[r2SCAN+rVV10//rev-vdW-DF2] an adlayer of atomic O on Mo/N-terminated β-Mo2N(001), 1.08 nm² cell (remark: not checked against measurements): ΔEf per adsorbate at 14.8 nm^-2 vs. O₂(g), mean = -2.89 eV, ΔEf per adsorbate at 16.7 nm^-2 vs. O₂(g), mean = -2.82 eV
[HSE06 ΔSCF on r2SCAN+rVV10 geometries] amorphous InGaZnO₄ surface with OH at an areal density of 6.9 nm⁻², Al atom (bonded to 2 C and Cl, and to O of the surface) of intact adsorbed AlMe2Cl, adsorbed at an areal density of 0.86/nm² (remark: its lab check passed, but had no case like this; one small patch, and a learned potential made the glass; the surface is metastable, as it has a lower form; its calibration, in a metal, may not carry over; a bond of the surface opens): Al 2p3/2 binding energy (referenced to the vacuum level of the adsorbate-free surface, calibrated to one measured line) = 78.31 eV
[transition-state theory on rev-vdW-DF2//r2SCAN+rVV10] a-SiO₂ slab with 4.1 surface OH per nm², reaction O-H* + Hf(MeCp)2Me(OMe) → O-Hf(MeCp)2Me* + MeOH (Hf(MeCp)2Me(OMe) = methoxo(methyl)bis(methylcyclopentadienyl)hafnium) at a full inhibitor layer of bis(dimethylamino)dimethylsilane (bound by SiMe2(NMe2)2 + H* → SiC4H12N* + C2H7N; 2.1 per nm²), less one molecule per cell,, lateral cell area 1.45 nm², under 10 Pa of gas (remark: not checked against measurements; one patch of a glass that a learned potential made; the reference layer relaxed to a lower form; the slab has a lower form; with estimated vibrations): log10 of the net turnover frequency in s⁻¹ at 150 °C, neglecting competing reactions = -4.3, log10 of the net turnover frequency in s⁻¹ at 250 °C, neglecting competing reactions = -4.2, log10 of the net turnover frequency in s⁻¹ at 350 °C, neglecting competing reactions = -4.1
[DFT-r2SCAN] Ru solute atom in the [001]-tilt Σ5 (310) symmetric grain boundary of bcc Mo, preferred interstitial site, areal solute density 1/0.78 nm⁻² (remark: this method missed its lab check): impurity segregation energy with respect to the substitutional position in bulk Mo (negative = attractive) = 0.89 eV
[r2SCAN+rVV10] a free-standing (010) film of 6 cation layers cut from monoclinic (P21/c) Hf0.5Zr0.5O2, Hf and Zr in alternate planes, with 2 H2O taken up on each face per 27 Å² cell (remark: not checked against measurements): cation sublattice layer spacing L1–L2 (L1 at the surface, both faces averaged) = 2.610 Å, cation sublattice layer spacing L2–L3 (L1 at the surface, both faces averaged) = 2.607 Å, cation sublattice layer spacing L3–L4 (L1 at the surface, both faces averaged) = 2.604 Å
[ωB97M-V//ωB97X-D3(BJ)] gas-phase dissociation ZrCl2(NEtMe)⁺ (rearranged) → ZrCl(NEtMe) + Cl⁺ (remark: not checked against measurements; a ground state's spin is unsure): D(0 K) = 11.85 eV
[PBE0-D3(BJ)/SMD//B3LYP-D4 with no outer waters] the aqueous conversion of [Cu(CO3)(H2O)2]⁻ (T-shaped, singlet, ligand bound by 1 O) to [Cu(HCO3)(OH)]⁻ (linear, singlet, ligand bound by 1 O, protonated at O), balanced by liquid water; ligand, in any protonation state: carbonate (remark: not checked against measurements): Gibbs energy change under standard-state conditions at 25 °C = -17.5 kJ/mol
[r2SCAN+rVV10] TaCl5 adsorbed on fluorinated α-Al2O3(0001), with 15.3 bridging F per nm², coverage 0.73 per nm², intact: slab deformation energy = 0.00 eV, distortion energy of the adsorbate, E_dist,ads = 0.09 eV, adsorbate-surface interaction energy relative to the deformed fragments = -0.47 eV, non-local van der Waals contribution to the adsorption energy = -0.37 eV, change in zero-point energy upon adsorption = 0.01 eV, highest adsorbate harmonic frequency = 428 cm⁻¹
[DFT-r2SCAN] excess Rh atom in non-crystalline Ti₄₇N₃₃O₂₀, geometry-optimized from the largest cavities, site average (remark: this method missed its lab check; a learned potential made the glass; the glass settled further at some sites; some hops end in hardly any well; single hops understate the barrier to diffusion): min Em (single hop) = 1.21 eV, E_sol(TS) of the lowest-barrier hop, ref. bulk Rh = 2.21 eV
[r2SCAN+rVV10] perovskite SrHfO3 with 1 Sc for Hf and 1 Nb for Hf in 8 formula units, lowest arrangement found, stress-free, space group P-1 (remark: not checked against measurements): average Sc–ligand bond length = 2.096 Å, shortest bond distance involving scandium = 2.074 Å, ECN of Sc = 5.9, maximum displacement of scandium atoms from their ideal sites = 0.00 Å, maximum displacement of oxygen atoms from their ideal sites = 0.45 Å
[DFT-r2SCAN] amorphous In-Ga-Zn-O (In:Ga:Zn = 1:3:6), O atom (bonded to 1 In and 2 Ga; 2.84 Å from the defect) at an O vacancy holding one H (charge +1; as H on metal; the missing O was bonded to 1 Ga and 2 Zn; nearest metals Ga at 1.8 Å, Zn at 1.9 Å, Zn at 2.3 Å, Zn at 2.6 Å and Ga at 3.3 Å) (remark: not checked against measurements; a learned potential made the glass; without the cell's charged background, about 0.2 eV higher per unit of positive charge; with the core hole its sign may differ): initial-state O 1s core-level binding energy shift relative to the O average in the defect-free film = 0.68 eV, initial-state O 1s core-level binding energy shift relative to the same atom in the defect-free structure = 0.13 eV
[DFT-HSE06] CaF2 in Fm-3m, interstitial N, with the pure elements as reservoirs (remark: a lower state may be missing; not checked against measurements): formation energy in the -1 charge state with the Fermi level at the valence band maximum = 12.07 eV, formation energy in the -2 charge state with the Fermi level at the valence band maximum = 18.32 eV
[rev-vdW-DF2] bare Rh(111) surface, ordered monolayer of the thiol C4H10S (R-SH → RS* + ½ H2, R = butyl), 1-molecule cell, 5.36 molecules/nm²: number of gauche dihedrals in the tail chains = 0 per cell, mean number of surface anchoring bonds = 3 per molecule, average adsorbate–substrate bond length d(S–Rh) = 2.46 Å
[r2SCAN+rVV10] wurtzite AlN with B on 8.33% of the cation sites, (0001) film at 0% biaxial strain, one quasi-random Al44B4N48 cell (remark: not checked against measurements): longitudinal acoustic velocity along c (open circuit) = 11.25 km s⁻¹
[RPBE//rev-vdW-DF2] reaction C2H6* → 2 CH3* on Si/Ti-terminated C54-TiSi2(131) (axes a < b < c): activation energy from the adsorbed reactant = 2.52 eV, ETS − E(gas-phase reactant) = 2.47 eV
[DFT-r2SCAN] wurtzite-type Al₀.₈₃Sc₀.₁₇N with charge-balanced vacancy concentrations of 4.17% on the cation sublattice and 4.17% on the N sublattice, unstressed single-domain crystal, disorder represented by a single Al₃₈Sc₈N₄₆ quasirandom cell: stress-form piezoelectric constant (e33) = 2.09 C/m², stress-form piezoelectric constant (e31) = -0.73 C/m², stress-form piezoelectric constant (e15) = -0.25 C/m², e31,f = -1.77 C/m²
[B2GP-PLYP-D3(BJ)//ωB97X-D3(BJ)] gaseous ZrF4(NH3), name: amminetetrafluorozirconium (remark: not checked against measurements; the ion is at best metastable): first VDE of the corresponding monoanion = 0.83 eV
[HSE06 on r2SCAN geometries] a-Ga₂O₃, O vacancy holding one H (charge 0; as H on metal; the missing O was bonded to 3 Ga; nearest metals Ga at 1.8 Å, Ga at 2.0 Å, Ga at 2.1 Å, Ga at 3.2 Å and Ga at 3.4 Å) (remark: not checked against measurements; a learned potential made the glass; this form is never the stable one in HSE06): rms width of the whole ESR spectrum from In, Ga and H hyperfine coupling = 85.7 mT, rms width of the whole ESR spectrum from In, Ga and H hyperfine coupling with the dominant nucleus omitted = 21.3 mT, spin participation ratio (as a fraction of a cell of about 180 atoms) = 0.030
[B3LYP-D4/C-PCM with no outer waters] aqueous species Cr(OH)(H₂O)₄⁺, square pyramidal, quintet: bond length r(O-H) at the H bearing the most positive charge = 0.971 Å, E_ZPE = 285.3 kJ/mol, CN of Cr = 5
[r2SCAN+rVV10//rev-vdW-DF2] Al(hfac)(CH3) adsorbed on Al-terminated θ-CuAl2(001), hfac: hexafluoroacetylacetonate (remark: the same calculation in rev-vdW-DF2 missed its lab check): energy of formation from Al(s), CH₄(g), H₂O(g), HF(g) and H₂(g) = 6.88 eV
[rev-vdW-DF2 with HSE06 band edges] diamond-cubic Ge in Fd3̄m, #227, C at a substitutional site, atoms exchanged with reservoirs of the pure elements (remark: an unsure finite-size correction; not checked against measurements): formation energy with the Fermi level at midgap = 2.01 eV, equilibrium charge state for a mid-gap Fermi level = 0.00 e
[r2SCAN+rVV10] a shorted capacitor of polar (Pca21) Hf0.5Zr0.5O2 (001) between Mo(110) electrodes, 8 cation planes thick, ordered alloy, bcc Mo strained to fit the film, abrupt single-domain model, polarization counted from cubic fluorite, with 1/2 O removed and 1/2 N added for each outermost cation at its top interface, polarized away from the top interface, planes counted from the interface that the polarization points away from (remark: not checked against measurements): electronic density of states D(EF) in cation layer 7 = 0.0084 per eV per cation, electronic density of states D(EF) in cation layer 8 = 0.17 per eV per cation
[r2SCAN+rVV10] bare Cu(111), tetrakis(dimethylamido)zirconium adsorbed on a full inhibitor layer of butanethiol (bound by BuSH → C4H9S* + ½ H2; 6.1 per nm²), 1.48 nm² cell (remark: not checked against measurements): molecular adsorption energy (negative if bound) = -0.46 eV
[DFT-r2SCAN] a-InZnO (In:Zn = 5:1), In atom (neighbours O at 2.10, 2.12, 2.15, 2.18 and 2.22 Å; nearest metal In at 3.20 Å; 3.93 Å from the defect) at an O vacancy (charge +1; the missing O was bonded to 3 In; nearest metals In at 2.1 Å, In at 2.5 Å, In at 2.6 Å, In at 3.1 Å and In at 3.3 Å) (remark: a learned potential made the glass; it may ionize in a larger cell; this form is never the stable one in HSE06): s-projected atomic spin population (PAW sphere) = 0.005 electrons, p component of the local spin magnetization in the PAW sphere = 0.000 electrons, l = 2 spin population in the atom's PAW augmentation sphere = 0.000 electrons